Task: estimate the r2SCAN meta-GGA result for rock-salt CaPo.
Answer: Voigt–Reuss–Hill shear modulus 22.97 GPa, aggregate Young's modulus Y (VRH) 56.69 GPa, elastic stiffness coefficient c11 79.88 GPa, elastic stiffness coefficient c12 13.36 GPa, elastic stiffness coefficient c44 17.86 GPa and polycrystalline Poisson's ratio ν (Hill average) 0.234

Task: estimate the PET-OMat-S (machine-learned potential) result for Ga8S8Te3Se (#25).
Answer: Voigt–Reuss–Hill shear modulus 18.09 GPa, aggregate Young's modulus Y (VRH) 43.65 GPa, maximum zone-centre phonon frequency ω_max of the modelled cell 358.7 1/cm, excess enthalpy over a mechanical mixture of I41md Ga2S2Te and I41md Ga2S2Se 0.893 meV per atom, polycrystalline Poisson's ratio ν (Hill average) 0.207 and vL (polycrystal) 3.513 km s⁻¹

Task: estimate the GGA-PBEsol result for BaMo2F8 (#71) (remark: not the ground state).
Answer: Voigt–Reuss–Hill shear modulus 22.98 GPa, aggregate Young's modulus Y (VRH) 59.92 GPa, maximum site-projected spin moment 1.851 μ_B, polycrystalline Poisson's ratio ν (Hill average) 0.304, vL (polycrystal) 4.040 km s⁻¹ and vt (polycrystal) 2.145 km s⁻¹

Task: estimate the SevenNet-l3i5 (machine-learned potential) result for Ru2CoAl3 (P4/mmm).
Answer: Voigt–Reuss–Hill shear modulus 80.05 GPa, aggregate Young's modulus Y (VRH) 212.7 GPa, elastic stiffness coefficient c11 324.7 GPa, elastic stiffness coefficient c12 143.6 GPa, elastic stiffness coefficient c13 149.2 GPa and elastic stiffness coefficient c33 327.7 GPa

Q: What does MACE-MPA-0 (machine-learned potential) give for Ti3Ni2AgAl15 (#8)?
A: The Voigt–Reuss–Hill shear modulus is 34.10 GPa, the aggregate Young's modulus Y (VRH) is 91.35 GPa, the maximum zone-centre phonon frequency ω_max of the modelled cell is 313.2 1/cm, the excess enthalpy over a mechanical mixture of R3m TiNiAl5 and R3m TiAgAl5 is 10.33 meV per atom, the polycrystalline Poisson's ratio ν (Hill average) is 0.339 and the vL (polycrystal) is 6.006 km s⁻¹.

Task: estimate the MACE-MPA-0 (machine-learned potential) result for TiV2Mn (#71).
Answer: Voigt–Reuss–Hill shear modulus 51.01 GPa, aggregate Young's modulus Y (VRH) 139.1 GPa, polycrystalline Poisson's ratio ν (Hill average) 0.363, vL (polycrystal) 6.124 km s⁻¹, vt (polycrystal) 2.839 km s⁻¹ and Debye temperature from elastic wave velocities 400.5 K

Q: What does PET-MAD-S 1.6 (machine-learned potential) give for Ba2N2F (#15)?
A: The Voigt–Reuss–Hill shear modulus is 11.87 GPa, the aggregate Young's modulus Y (VRH) is 31.17 GPa, the polycrystalline Poisson's ratio ν (Hill average) is 0.312, the vL (polycrystal) is 2.949 km s⁻¹, the vt (polycrystal) is 1.541 km s⁻¹ and the Debye temperature from elastic wave velocities is 185.0 K.

Task: estimate the GGA-PBEsol result for PbCdSn2Te3Se (#47).
Answer: Voigt–Reuss–Hill shear modulus 24.06 GPa, aggregate Young's modulus Y (VRH) 62.19 GPa, polycrystalline Poisson's ratio ν (Hill average) 0.292, vL (polycrystal) 3.381 km s⁻¹, vt (polycrystal) 1.832 km s⁻¹ and Debye temperature from elastic wave velocities 197.0 K

Q: What does SevenNet-0 (machine-learned potential) give for V8Al4CN3 (P-3m1)?
A: The Voigt–Reuss–Hill shear modulus is 43.10 GPa, the aggregate Young's modulus Y (VRH) is 120.5 GPa, the elastic stiffness coefficient c11 is 266.7 GPa, the elastic stiffness coefficient c12 is 163.9 GPa, the elastic stiffness coefficient c13 is 158.4 GPa and the elastic stiffness coefficient c33 is 280.9 GPa.

Q: What does MACE-MPA-0 (machine-learned potential) give for BaSrIn (#216)?
A: The Voigt–Reuss–Hill shear modulus is 3.60 GPa, the aggregate Young's modulus Y (VRH) is 9.84 GPa, the elastic stiffness coefficient c11 is 25.42 GPa, the elastic stiffness coefficient c12 is 5.61 GPa, the elastic stiffness coefficient c44 is 1.54 GPa and the polycrystalline Poisson's ratio ν (Hill average) is 0.366.

Q: What does SevenNet-l3i5 (machine-learned potential) give for Zr2TaSi2 (P4/mbm)?
A: The Voigt–Reuss–Hill shear modulus is 71.31 GPa, the aggregate Young's modulus Y (VRH) is 185.0 GPa, the elastic stiffness coefficient c11 is 241.1 GPa, the elastic stiffness coefficient c12 is 124.8 GPa, the elastic stiffness coefficient c13 is 106.6 GPa and the elastic stiffness coefficient c33 is 215.7 GPa.

Q: What does PET-OMat-S (machine-learned potential) give for VNiPtSi3 (I212121)?
A: The Voigt–Reuss–Hill shear modulus is 46.66 GPa, the aggregate Young's modulus Y (VRH) is 127.3 GPa, the maximum zone-centre phonon frequency ω_max of the modelled cell is 380.1 1/cm, the excess enthalpy over a mechanical mixture of P-4m2 VNi2Si3 and P-4m2 VPt2Si3 is 8.279 meV per atom, the polycrystalline Poisson's ratio ν (Hill average) is 0.365 and the vL (polycrystal) is 5.508 km s⁻¹.

Task: estimate the HSE06 hybrid DFT result for Cs2RbAg3As2 (#166).
Answer: Voigt–Reuss–Hill shear modulus 5.40 GPa, aggregate Young's modulus Y (VRH) 14.83 GPa, elastic stiffness coefficient c11 30.04 GPa, elastic stiffness coefficient c12 10.70 GPa, elastic stiffness coefficient c13 15.03 GPa and elastic stiffness coefficient c33 37.01 GPa

Task: estimate the PET-OMat-S (machine-learned potential) result for ordered MgS0.6Te0.4 (#71).
Answer: Voigt–Reuss–Hill shear modulus 38.69 GPa, aggregate Young's modulus Y (VRH) 95.09 GPa, maximum zone-centre phonon frequency ω_max of the modelled cell 316.6 1/cm, polycrystalline Poisson's ratio ν (Hill average) 0.229, vL (polycrystal) 5.468 km s⁻¹ and vt (polycrystal) 3.243 km s⁻¹

Task: estimate the PET-MAD-S 1.6 (machine-learned potential) result for Ba5Sr4 (#139).
Answer: Voigt–Reuss–Hill shear modulus 5.13 GPa, aggregate Young's modulus Y (VRH) 12.96 GPa, elastic stiffness coefficient c11 10.34 GPa, elastic stiffness coefficient c12 7.68 GPa, elastic stiffness coefficient c13 8.39 GPa and elastic stiffness coefficient c33 14.30 GPa

Task: estimate the PET-MAD-S 1.6 (machine-learned potential) result for Y6SiSe3S2 (#12).
Answer: Voigt–Reuss–Hill shear modulus 41.60 GPa, aggregate Young's modulus Y (VRH) 105.2 GPa, polycrystalline Poisson's ratio ν (Hill average) 0.265, vL (polycrystal) 5.039 km s⁻¹, vt (polycrystal) 2.850 km s⁻¹ and Debye temperature from elastic wave velocities 330.4 K

Q: What does MACE-MPA-0 (machine-learned potential) give for Ag2HgO4 (#88)?
A: The Voigt–Reuss–Hill shear modulus is 27.03 GPa, the aggregate Young's modulus Y (VRH) is 72.85 GPa, the elastic stiffness coefficient c11 is 136.6 GPa, the elastic stiffness coefficient c12 is 63.90 GPa, the elastic stiffness coefficient c13 is 59.82 GPa and the elastic stiffness coefficient c33 is 92.36 GPa.

Q: What does SevenNet-l3i5 (machine-learned potential) give for Co5Cu2 (R-3m)?
A: The Voigt–Reuss–Hill shear modulus is 72.19 GPa, the aggregate Young's modulus Y (VRH) is 193.8 GPa, the elastic stiffness coefficient c11 is 322.7 GPa, the elastic stiffness coefficient c12 is 156.6 GPa, the elastic stiffness coefficient c13 is 122.2 GPa and the elastic stiffness coefficient c33 is 398.0 GPa.

Task: estimate the SevenNet-l3i5+D3(BJ) (machine-learned potential) result for La2PbI2 (#164).
Answer: Voigt–Reuss–Hill shear modulus 4.92 GPa, aggregate Young's modulus Y (VRH) 13.82 GPa, elastic stiffness coefficient c11 27.41 GPa, elastic stiffness coefficient c12 21.23 GPa, elastic stiffness coefficient c13 21.77 GPa and elastic stiffness coefficient c33 29.57 GPa

Task: estimate the SevenNet-l3i5 (machine-learned potential) result for HfFe4Ge2 (#136).
Answer: Voigt–Reuss–Hill shear modulus 36.97 GPa, aggregate Young's modulus Y (VRH) 102.4 GPa, elastic stiffness coefficient c11 175.1 GPa, elastic stiffness coefficient c12 143.6 GPa, elastic stiffness coefficient c13 133.1 GPa and elastic stiffness coefficient c33 167.3 GPa

Task: estimate the PET-OMat-S (machine-learned potential) result for Co4InO8 (F-43m).
Answer: Voigt–Reuss–Hill shear modulus 47.89 GPa, aggregate Young's modulus Y (VRH) 129.6 GPa, elastic stiffness coefficient c11 182.2 GPa, elastic stiffness coefficient c12 128.6 GPa, elastic stiffness coefficient c44 70.67 GPa and polycrystalline Poisson's ratio ν (Hill average) 0.353

Q: What does MACE-MPA-0 (machine-learned potential) give for Cs5CuBi2 (R-3m)?
A: The Voigt–Reuss–Hill shear modulus is 4.96 GPa, the aggregate Young's modulus Y (VRH) is 13.19 GPa, the elastic stiffness coefficient c11 is 21.79 GPa, the elastic stiffness coefficient c12 is 8.77 GPa, the elastic stiffness coefficient c13 is 5.69 GPa and the elastic stiffness coefficient c33 is 32.79 GPa.

Q: What does PET-OMat-S (machine-learned potential) give for Li3PTe4 (#31)?
A: The Voigt–Reuss–Hill shear modulus is 8.38 GPa, the aggregate Young's modulus Y (VRH) is 21.96 GPa, the maximum zone-centre phonon frequency ω_max of the modelled cell is 360.8 1/cm, the polycrystalline Poisson's ratio ν (Hill average) is 0.310, the vL (polycrystal) is 2.806 km s⁻¹ and the vt (polycrystal) is 1.474 km s⁻¹.

Task: estimate the PET-OMat-S (machine-learned potential) result for ordered Ta0.625Nb0.375N (#38).
Answer: Voigt–Reuss–Hill shear modulus 178.7 GPa, aggregate Young's modulus Y (VRH) 456.3 GPa, maximum zone-centre phonon frequency ω_max of the modelled cell 643.8 1/cm, excess enthalpy over a mechanical mixture of P63/mmc NbN and P63/mmc TaN -7.666 meV per atom, polycrystalline Poisson's ratio ν (Hill average) 0.277 and vL (polycrystal) 6.825 km s⁻¹